r²SCAN + Landauer transport gives fcc-Ir(111)/N/fcc-Ir(111) with an interfacial N areal density of 3.5 nm⁻² (bottom layer named first, in-plane close-packed rows parallel, upper lead aligned with lower lead) (remark: this method missed its lab check on sharp joins of pure metals; an idealized interface) a specific resistance of 0.266 fΩ m², a mean electron reflection probability of 33.6 % and a Landauer conductance per area of 1.259 ×10¹⁵ S/m².